DFT results

1T-niobium ditelluride (P$\bar{3}$m1) was studied in HSE06+D3(BJ), where its calculated energy band gap equals 0.00 eV. As measured, NbTe2 (C2/m) has a band gap of 0 eV (a metal, no gap).
Within WC, Cu1 Fe1 O4 Sr2 (Amm2) (1:1 superlattice) is found to have a calculated energy band gap of 0.00 eV.
GdYAl4 (F-43m) (1 + 1 superlattice) was studied in PBEsol+SOC, where its calculated energy band gap equals 0.00 eV.
Within LDA, Co4 Fe2 Si1 Zn1 (P4/mmm) (1:1 superlattice) is found to have a calculated energy band gap of 0.00 eV.
Mg2 O6 Ti1 Zr1 (R3) (2:2 superlattice) was studied in PBEsol, where its calculated energy band gap equals 3.53 eV.
SrCdBiH (P4/nmm) was studied in PBEsol, where its calculated energy band gap equals 0.30 eV.
A 2D sheet of silicon disulfide (bilayer, 180° twist, S above subsurface S) was studied in rVV10, where its calculated energy band gap equals 1.29 eV.
Within HSE06, Cu1 Ru1 Sc2 (Fm$\bar{3}$m) is found to have a calculated energy band gap of 0.00 eV.
Within r2SCAN, SrFeO2 (Cmcm) is found to have a calculated energy band gap of 0.37 eV.
Within HSE03, a 2D sheet of S1 Sb2 Se2 (bilayer, one layer rotated by 180°, Se directly above Se) is found to have a calculated energy band gap of 0.73 eV.
La2 N2 Ni2 Si1 Sn1 (P2$_{1}$/m) (2:2 superlattice) was studied in r2SCAN+rVV10, where its calculated energy band gap equals 0.00 eV.
In2 Ru1 (P4/mmm) was studied in LDA, where its calculated energy band gap equals 0.00 eV.
Li1 Na1 O6 Ta2 (R3) (1:1 superlattice) was studied in CAM-B3LYP, where its calculated energy band gap equals 8.08 eV.
Ca2 Ga4 Ge1 Sn1 (Cmmm) was studied in r2SCAN, where its calculated energy band gap equals 0.00 eV.
Nb1 Pd2 (Immm) was studied in PBEsol, where its calculated energy band gap equals 0.00 eV.
Ac1 F1 H1 I1 (R3m) was studied in LMBJ, where its calculated energy band gap equals 4.88 eV.